DFT results

compound, space group, case, functional, remark, result
the reaction cyclo[CH2CH2CH2CH2CH2CH]* → cyclo[CH2CH2CH2CH2CHCH]* + H* on Rh(100), -, -, harmonic transition-state theory on optB88-vdW//rev-vdW-DF2, the same calculation in rev-vdW-DF2 missed its lab check on barriers, "log10 of the forward rate constant in s⁻¹ at 200 °C 9.7; log10 of the forward rate constant in s⁻¹ at 300 °C 10.3; log10 of the forward rate constant in s⁻¹ at 400 °C 10.7; log10 k_b (s⁻¹ per site, unit coverages) at 300 °C 6.3"
a-InZnO (In:Zn = 2:1), -, "In atom (with a share of the trapped electrons; neighbours O at 2.05, 2.17, 2.19 and 2.40 Å; nearest metal In at 2.94 Å; 1.55 Å from the defect) at an O vacancy (charge 0; the missing O was bonded to 2 In and 1 Zn; nearest metals In at 1.5 Å, In at 1.9 Å, Zn at 2.1 Å, Zn at 3.6 Å and In at 3.6 Å)", HSE06 ΔSCF on r2SCAN geometries, not checked against measurements; a learned potential made the glass; includes a lasting rearrangement of the glass, In 3d BE shift vs. mean In BE of the defect-free film -0.30 eV
α-cristobalite SiO2(101) surface with 4.9 single silanol groups per nm², -, "O atom (in C10H10O3Sc; bonded to C and O; accepting an H bond from O; one of 2 alike) of the adsorbed product of the step O-Sc(C5H5)2* + O3 → O-Sc(C5H5)(C5H5O3)* (earlier: ScCp3 binds at O-H and loses Cp as CpH), adsorbed at an areal density of 0.61/nm²", r2SCAN on r2SCAN+rVV10 geometries, "the product may have lower forms; less sure, as electrons probably drifted into a level that the hole pulls down", "O Bader charge (core-hole state, incl. hole charge) -0.33 e; Bader electron gain ΔN of the adsorbate in response to core ionization (overestimates the transferred charge) 0.11"
bare m-HfO2(-111), -, "reaction GaMe3 → GaMe2* + Me* (dissociative adsorption), calculated in a cell of 1.31 square nanometers", HSE06-D3(BJ)//r2SCAN+rVV10, not checked against measurements, energy change on reactant adsorption (adsorbed minus separated) -1.67 eV; energy change on forming the product from the separated reactants -1.40 eV
"post-reactive complex for W(CH3)3F3 + Al(CH3)3 → W(CH3)4F2 + Al(CH3)2F (ligand exchange, gas phase)", -, calculated as a singlet, PW6B95-D3(BJ)//ωB97X-D3(BJ), not checked against measurements, enthalpy relative to the separated reactants at 298 K -164.1 kJ/mol
a-In-Zn-O (In:Zn = 1:3) containing an O_i defect, -, "site hosting a peroxide (O–O) dimer at q = 0, O neighbours Zn at 1.94, 2.08, 2.15 Å and O neighbours Zn at 1.99, 2.14, 2.29 Å", DFT-HSE06, "a learned potential made the glass; not checked against measurements, and a related check on crystals missed; a single hole may be bound too weakly; one site in one model; includes a lasting rearrangement of the glass; a lower form of another sort isn't counted", charge-state transition level (−1/0) under the CBM -0.21 eV
the reaction TiCl4(g) + 1/2 H2(g) + NH3(g) → TiN(s) + 4 HCl(g), -, -, optB88-vdW//rev-vdW-DF2, "this method missed its lab check, putting depositions too far uphill", "E_elec(products) − E_elec(reactants) 1.97 eV; reaction free energy ΔG(T = 200 °C, p_i = 1 bar for each gas) 0.87 eV; reaction free energy ΔG(T = 300 °C, p_i = 1 bar for each gas) 0.70 eV; reaction free energy ΔG(T = 400 °C, p_i = 1 bar for each gas) 0.52 eV"
ordered In0.25Al0.75As, "P-43m, No. 215", "Bi_As center, atomically ordered alloy", DFT-HSE06, -, nearest-neighbor Bi-Al distance (charge state 0) 2.65 Å; displacement of Bi from the lattice site in charge state 0 0.02 Å